Computed values

1. La2SnO4 (lanthanum tin oxide) (I4/mmm): DFT (PBE) E_f -2.27 eV per atom
2. Zr3V2CN4 (R-3m): DFT-LDA E_f -1.62 eV per atom
3. SnGeSbGaS5 (P3m1): r²SCAN+rVV10 (remark: doubtful: it includes the strain energy of another functional's geometry) E_f -0.40 eV per atom
4. Y2AlBN4 (Pm): DFT (PBEsol) E_f -1.26 eV per atom
5. InBSb2 (R3m): optB88-vdW E_f 0.44 eV per atom
6. Co3In2S2 (cobalt indium sulfide) (R-3m): DFT (PBEsol) E_f -0.41 eV per atom
7. SrCaZr2O6 (strontium calcium zirconium oxide) (Imm2): DFT-LDA E_f -3.71 eV per atom
8. Cd6Se5Te (Cm): DFT (PBE) (remark: doubtful: it includes the strain energy of another functional's geometry) E_f -0.59 eV per atom
9. CsPbBr3 (cesium lead bromide) (Amm2): MS2 (remark: doubtful: it includes the strain energy of another functional's geometry) E_f -1.42 eV per atom
10. HfZr3S8 (hafnium zirconium sulfide) (P4/mmm): MACE-MPA-0 (machine-learned potential) E_f -1.28 eV per atom
11. Ba2HfTiO6 (barium hafnium titanium oxide) (Fm-3m): DFT (PBE) (remark: doubtful: it includes the strain energy of another functional's geometry) E_f -3.25 eV per atom
12. Cd2SSe (P3m1), P3m1 configuration, 38% heteroatomic pairs: vdW-DF-C09 (remark: doubtful: it includes the strain energy of another functional's geometry) E_f -0.62 eV per atom
13. Hf3Zr3Si2O16 (C2): DFT (PBE) E_f -3.22 eV per atom
14. AuIn2 (Fm-3m): AM05 E_f -0.19 eV per atom [expt.: formation enthalpy = -18 kcal/mol (298.15 K)]
15. Si2Ge2C (Cm): DFT (PBE) E_f 0.32 eV per atom
16. MgMn9Zn2O16 (magnesium manganese zinc oxide) (C2): PBE+U E_f -2.09 eV per atom
17. ZnSnO2 (P4mm): r²SCAN+rVV10 (remark: doubtful: it includes the strain energy of another functional's geometry) E_f -1.33 eV per atom
18. ScGa2AlO6 (Cm): SevenNet-l3i5 (machine-learned potential) E_f -2.54 eV per atom
19. Au2ScGaO4 (P-3m1): DFT (PBE) E_f -1.65 eV per atom
20. CSi11 (Cm): MACE-MPA-0 (machine-learned potential) E_f 0.14 eV per atom
21. MgCdTe2 (magnesium cadmium telluride) (P-4m2): DFT (PBE) E_f -0.66 eV per atom
22. Ga5P3As2 (R3m): DFT (PBEsol) E_f -0.36 eV per atom
23. Mg4NPCl2 (I-4m2): AM05 E_f -1.02 eV per atom
24. Ba3Zr2SnO9 (barium zirconium tin oxide) (Cmmm): SevenNet-l3i5 (machine-learned potential) E_f -2.90 eV per atom